Simulation summary

m-zirconium dioxide, Al-vacancy pair (Al_Zr–Va_O), charge 0, spin 1/2, on the O site with 3 Zr at a mean 2.09 Å, about C1 symmetry, nucleus: Zr with 6 O at 2.04 to 2.26 Å, with the most spin by DD-PBE0 on HSE06 geometries (remark: not checked against measurements) -> quadrupole interaction constant eQV_zz/h for zirconium-91 -50.1 MHz